DFT results

lanthanum dibromide (R3m), (0001) biaxial strain, ε = +2.4%
functional: r²SCAN+D3(BJ)
remark: doubtful: the average over energy may be far from the value at the Fermi level itself, and can even change the other way
N(E) within ~0.2 eV of E_F: 1.534 states/eV per atom

RhPt2Mg3 (P4/mmm)
functional: MS-B86bl
N(E) within ~0.2 eV of E_F: 0.269 states/eV per atom